Computed values

With r2SCAN meta-GGA, we obtain for LaPdGa₅ [P4/mmm, tetragonal] an unscreened intraband plasma energy of 5.57 eV, a lowest principal unscreened plasma frequency of 4.58 eV, a lowest-energy plasmon of 13.57 eV, a plasmonic figure of merit −ε′/ε″ at 633 nm of 0.35, a solar absorptance at zero transmittance of 33 % and a luminous transmittance T_lum for a 10 nm thin film of 17 %.
With HSE06 hybrid DFT, we obtain for ordered Ba₀.₂₅Sr₀.₇₅Cl₂ [I4/mmm, tetragonal] a theoretical direct band gap of 6.61 eV and a theoretical E_g (with SOC) of 6.61 eV.